Simulation summary

Pd (Fm-3m) was studied in optB86b-vdW, where its spin moment at the Pd site equals 0.15 μB.